Calculated properties

Y adatom on a freestanding 2H-WS2 monolayer by rev-vdW-DF2 (remark: the same atoms are lower as another defect; such values missed their lab check) => transition level ε(0/+) measured from the VBM 1.07 eV, transition level ε(0/+) measured down from the CBM 0.79 eV, Fermi-level position of the +1/0 charge-state transition, with the vacuum level as zero -4.85 eV, transition level ε(-/0) measured from the VBM 2.20 eV, transition level ε(-/0) measured down from the CBM -0.33 eV, Fermi-level position of the 0/-1 charge-state transition, with the vacuum level as zero -3.73 eV